Ti<sub>3</sub>GaC (#63), uniaxial ε_[001] = -2.4%, ε<sub>⊥</sub> = 0
functional: LDA
density of electronic states g(E) within roughly 0.2 eV on either side of the Fermi level: 0.706 states/eV per atom

PtNiCuAl3 (Amm2)
functional: BLYP
density of electronic states g(E) within roughly 0.2 eV on either side of the Fermi level: 0.312 states/eV per atom